At the SevenNet-l3i5+D3(BJ) (machine-learned potential) level, C2BrNO (space group P-1) (at 3 GPa) shows a volume per atom of 16 Å³ per atom.
According to MACE-MPA-0 (machine-learned potential), WMoRhPt (space group Pmmm, orthorhombic) has a volume per atom of 15 Å³ per atom.
According to WC, Pt3Cu (space group P6_3/mmc, hexagonal) has a volume per atom of 14 Å³ per atom.
According to PET-MAD-S 1.6 (machine-learned potential), MgAg2SiSe4 (space group I-4, tetragonal) has a volume per atom of 25 Å³ per atom.
At the MACE-MPA-0 (machine-learned potential) level, In5GaTe4 (space group C2/m, monoclinic) shows a volume per atom of 31 Å³ per atom.
At the SG4 level, Cs2RbMg3H9 (space group R-3m, rhombohedral) shows a volume per atom of 16 Å³ per atom.
At the DFT (PBEsol) level, CaZrPbO5 (space group P-1, triclinic) (+1.2% uniaxial strain parallel to [100]) shows a volume per atom of 14 Å³ per atom.
According to MACE-MPA-0 (machine-learned potential), LaAgZn2 (space group R3m, rhombohedral) has a volume per atom of 22 Å³ per atom.